Computed values

Within r²SCAN, orthorhombic Ca₂CdTe₃ (Immm) (on the lattice of Ca2MgTe3) is found to have an effective mass of electrons of 0.77 mₑ.
Within PBEsol, tetragonal BaSr₂MgAs₂O (I4mm) is found to have an effective mass of electrons of 0.14 mₑ.
tetragonal Hf₂RuPdP₂ (P4̄m2) was studied in MS1, where its effective mass of electrons equals 0.38 mₑ.
CaSn2Te3 (P-3m1) (-1% biaxial strain in the (0001) plane) was studied in r²SCAN, where its effective mass of electrons equals 0.19 mₑ.
A two-dimensional (2D) nanosheet of cadmium iodide was studied in LDA, where its effective mass of electrons equals 0.43 mₑ.
cubic Sr₂ScAuO₆ (Fm3̄m) (at 6 GPa) was studied in mTASK (remark: doubtful), where its effective mass of electrons equals 0.45 mₑ.
Within r²SCAN, rhombohedral Mg₂Cd₅Te₇ (R3m) (+1.5% biaxial strain in the (0001) plane) is found to have an effective mass of electrons of 0.12 mₑ.
orthorhombic dicalcium aluminate (Immm) (on the lattice of Sr2Al2O5) was studied in r²SCAN, where its effective mass of electrons equals 0.50 mₑ.
rhombohedral CaSiCl₆ (R3̄) was studied in EV93, where its effective mass of electrons equals 1.72 mₑ.
Within r²SCAN, a two-dimensional (2D) nanosheet of GeBiSbSe₄ is found to have an effective mass of electrons of 0.13 mₑ.
Within HSE06, orthorhombic Ca₂PtO₄ (Cmmm) (at 6 GPa) is found to have an effective mass of electrons of 1.02 mₑ.
BaHSeI (P63mc) was studied in PBEsol, where its effective mass of electrons equals 0.69 mₑ.
triclinic C₅₄H₅₈Si₂ (P1̄) was studied in rVV10 (remark: doubtful), where its effective mass of electrons equals 1.65 mₑ.
orthorhombic yttrium tantalate (Cmc2₁) (on the lattice of BiTaO4) was studied in BEEF-vdW (remark: doubtful), where its effective mass of electrons equals 1.73 mₑ.
Within LDA, RbKCdO2 (I4mm) is found to have an effective mass of electrons of 0.61 mₑ.
C3H9ClSn (P21/m) (at 1 GPa) was studied in HSE06+D3, where its effective mass of electrons equals 0.58 mₑ.